First-principles data

compound	symmetry	functional	Debye characteristic temperature from elastic data [K]
LuInSi2O7	#5	PET-OMAD-S (machine-learned potential)	465.5